DFT results

At the r²SCAN+rVV10 level, a shorted capacitor of polar (Pca21) Hf0.5Zr0.5O2 (111) between Ru(0001) electrodes (6 cation planes thick, ordered alloy, hcp Ru strained to fit the film, abrupt single-domain model, polarization counted from cubic fluorite, with 1/2 O added for each outermost cation at its top interface, polarized away from the top interface, at the interface that the polarization points toward) (remark: not checked against measurements) shows a density of atomic contacts across the interface between film-side O and electrode-side Ru of 6.6 per nm², a minimum O(film)–Ru(electrode) interatomic distance d_min of 2.04 Å, an average O(film)–Ru(electrode) contact distance of 2.09 Å, a density of atomic contacts across the interface between film-side Zr and electrode-side Ru of 17.7 per nm², a minimum Zr(film)–Ru(electrode) interatomic distance d_min of 2.97 Å and an average Zr(film)–Ru(electrode) contact distance of 3.42 Å. According to r²SCAN+rVV10, a short-circuited SrRuO3/PbTiO3/SrRuO3 (001) capacitor with a tetragonal P4mm film and RuO2-terminated electrodes (17 cation planes thick, ending in PbO, cubic perovskite SrRuO3 strained to fit the film, abrupt single-domain model, with Ba in place of all the outermost cations at its top interface, polarized away from the top interface, at the interface that the polarization points away from) (remark: not checked against measurements) has a density of atomic contacts across the interface between film-side O and electrode-side Ru of 6.6 per nm², a minimum O(film)–Ru(electrode) interatomic distance d_min of 1.94 Å, an average O(film)–Ru(electrode) contact distance of 1.94 Å, a density of atomic contacts across the interface between film-side Ba and electrode-side O of 26.6 per nm², a minimum Ba(film)–O(electrode) interatomic distance d_min of 3.00 Å and an average Ba(film)–O(electrode) contact distance of 3.00 Å. At the r²SCAN+rVV10 level, a short-circuited SrRuO3/BaTiO3/SrRuO3 (001) capacitor with a tetragonal P4mm film and RuO2-terminated electrodes (17 cation planes thick, ending in BaO, cubic perovskite SrRuO3 strained to fit the film, abrupt single-domain model, with La in place of all the outermost cations at its top interface, polarized away from the top interface, reached by spontaneous reversal from the opposite polarity, at the interface that the polarization points toward) (remark: not checked against measurements) shows a density of atomic contacts across the interface between film-side O and electrode-side Ru of 6.4 per nm², a minimum O(film)–Ru(electrode) interatomic distance d_min of 2.07 Å, an average O(film)–Ru(electrode) contact distance of 2.07 Å, a density of atomic contacts across the interface between film-side Ba and electrode-side O of 25.4 per nm², a minimum Ba(film)–O(electrode) interatomic distance d_min of 2.78 Å and an average Ba(film)–O(electrode) contact distance of 2.78 Å.